Pd3Zn [P-6m2, No. 187] by r2SCAN -> mean density of states in a window of roughly ±0.2 eV centred on E_F 0.783 states/eV per atom, average electron speed at the Fermi level 4.018 10⁵ m/s, Drude ħω_p (rms average over x, y and z) 6.018 eV, bare in-plane plasma frequency ω_p,ab 6.326 eV, intraband plasma frequency ω_p (E ∥ c) 5.349 eV, direction-averaged ρλ 9.367 10⁻¹⁶ Ω m²
HfS4V [P2/m, No. 10] by AM05+SOC -> mean density of states in a window of roughly ±0.2 eV centred on E_F 0.546 states/eV per atom, maximum site-projected spin moment 1.052 μ_B, largest absolute orbital contribution to an atom's magnetic moment 0.024 μ_B
AuCu3In2 [Amm2, No. 38] by HSE06 -> mean density of states in a window of roughly ±0.2 eV centred on E_F 0.218 states/eV per atom
N4TiW3 [P-6m2, No. 187] by PBEsol -> mean density of states in a window of roughly ±0.2 eV centred on E_F 0.387 states/eV per atom
LiSe2Zr [P-3m1, No. 164] by r2SCAN -> mean density of states in a window of roughly ±0.2 eV centred on E_F 0.406 states/eV per atom, average electron speed at the Fermi level 5.166 10⁵ m/s
PdScYZn [Amm2, No. 38] by PBEsol -> mean density of states in a window of roughly ±0.2 eV centred on E_F 0.904 states/eV per atom, average electron speed at the Fermi level 2.841 10⁵ m/s, shear modulus (VRH average) 18.07 GPa, Young's modulus (Voigt–Reuss–Hill average) 50.49 GPa, Drude ħω_p (rms average over x, y and z) 3.564 eV, direction-averaged ρλ 13.61 10⁻¹⁶ Ω m²
Zr6C2O [P-31m] by r2SCAN -> mean density of states in a window of roughly ±0.2 eV centred on E_F 0.878 states/eV per atom
Hg4Se4SnTe [I-4m2, No. 119] by LDA -> mean density of states in a window of roughly ±0.2 eV centred on E_F 0.204 states/eV per atom
Cu5PZr [P4/mmm, No. 123] by r2SCAN -> mean density of states in a window of roughly ±0.2 eV centred on E_F 0.638 states/eV per atom
GaPRu2 [P4/mmm, No. 123] by HISS -> mean density of states in a window of roughly ±0.2 eV centred on E_F 0.143 states/eV per atom
La2Ni2Al [Immm] by r2SCAN -> mean density of states in a window of roughly ±0.2 eV centred on E_F 0.741 states/eV per atom, shear modulus (VRH average) 23.47 GPa, Young's modulus (Voigt–Reuss–Hill average) 63.65 GPa, Poisson's ratio (Hill) 0.356, polycrystalline longitudinal elastic wave velocity v_l 3.951 km s⁻¹, transverse acoustic velocity v_T in polycrystalline form 1.868 km s⁻¹
CGe3 [Imm2, No. 44] by r²SCAN+SOC -> mean density of states in a window of roughly ±0.2 eV centred on E_F 0.189 states/eV per atom
BaCdGe [P6_3/mmc, No. 194] by PBEsol -> mean density of states in a window of roughly ±0.2 eV centred on E_F 0.201 states/eV per atom
AlNiPt2 [P4/mmm, No. 123] by HSE12 -> mean density of states in a window of roughly ±0.2 eV centred on E_F 0.572 states/eV per atom, average electron speed at the Fermi level 4.209 10⁵ m/s
AgCdZn [P-6m2, No. 187] by r2SCAN -> mean density of states in a window of roughly ±0.2 eV centred on E_F 0.226 states/eV per atom, average electron speed at the Fermi level 11.98 10⁵ m/s
Ge2La2Se [R-3m, No. 166] by LDA -> mean density of states in a window of roughly ±0.2 eV centred on E_F 0.359 states/eV per atom